First-principles data

With r²SCAN on HSE06 geometries, we obtain for a barium–vacancy defect pair (Ba_Hf–V_O) in baddeleyite-type HfO2 (charge -1, spin 1/2, on the O site with 3 Hf at a mean 2.08 Å, about C1 symmetry, nucleus: O with 4 Hf at 2.17 to 2.27 Å, 2.19 Å from the atom with the most spin) a quadrupole coupling eQVzz/h of ¹⁷O of 0.53 MHz and a net spin on the atom (in its Voronoi cell) of 0.098 electrons.